Calculated properties

Compound & Functional & Remark & Result \\
\hline
Pm-3m SrTiO3(110) on Fm-3m CaF2(110) & r²SCAN+rVV10 & - & W$_{sep}$ 0.938 J m⁻²; minimum atom–atom distance between film and substrate 2.25 Å; interface dipole 1.68 eV \\
ZrN(100) (Fm$\bar{3}$m) on top of HfS$_{2}$(0001) (P$\bar{3}$m1) & r²SCAN+rVV10 & this method failed a lab check: work of separation & W$_{sep}$ 1.55 J m⁻² \\
R-3m KDyS2(10-11) on Fd-3m Si(100) & r²SCAN+rVV10 & - & W$_{sep}$ 1.06 J m⁻²; minimum atom–atom distance between film and substrate 2.22 Å; interface dipole -2.09 eV \\
PtAl(100) (P2$_{1}$3) on top of Ru(0001) (P6$_{3}$/mmc), coincidence cell 3 & r²SCAN+rVV10 & - & W$_{sep}$ 3.55 J m⁻²; minimum atom–atom distance between film and substrate 2.43 Å; ΔΦ (film relative to the substrate) -0.579 eV \\
C2/c SrSiO3(11-1) on R3m GeTe(11-20) & r²SCAN+rVV10 & - & W$_{sep}$ 0.538 J m⁻²; minimum atom–atom distance between film and substrate 1.93 Å; interface dipole -0.920 eV \\
Au(100) (Fm$\bar{3}$m) on top of Nd$_{2}$O$_{2}$Te(103) (I4/mmm), coincidence cell 3 & r²SCAN+rVV10 & this method failed a lab check: work of separation & W$_{sep}$ 1.22 J m⁻² \\
Ag(111) on TiO2-ended SrTiO3(001) (cubic perovskite structure) & r²SCAN+rVV10 & this method failed a lab check: a work of adhesion's change between two substrates & W$_{sep}$ 0.860 J m⁻²; adhesion energy W$_{ad}$ (capped at twice the metal's surface energy) 0.863 J m⁻²; equilibrium contact angle 108 degrees \\
Zn$_{2}$PN$_{3}$(100) (Cmc2$_{1}$) on top of MgNb$_{2}$O$_{6}$(100) (Pbcn) & r²SCAN+rVV10 & - & W$_{sep}$ 1.53 J m⁻²; minimum atom–atom distance between film and substrate 2.00 Å; interface dipole 1.91 eV \\